DFT results

crystal, space group, method, atomic volume [Å^3/atom]
Cl6CuNaPu, "P-31c, trigonal", r²SCAN+U+rVV10, 24.7